With SCAN, we obtain for PbMgSe₂ (R3̄m, #166) (remark: doubtful: it includes the strain energy of another functional's geometry) an energy of formation of -1.0 eV per atom.
Calculations on InGaO₃ (R3c, #161) with RPBE (remark: doubtful: it includes the strain energy of another functional's geometry) yield an energy of formation of -1.5 eV per atom.
Calculations on In₂AlGaO₆ (Pm, #6) with r2SCAN yield an energy of formation of -2.2 eV per atom.
Calculations on HfNbW₂C₃ (R3m, #160) with r2SCAN (remark: doubtful: it includes the strain energy of another functional's geometry) yield an energy of formation of -0.4 eV per atom.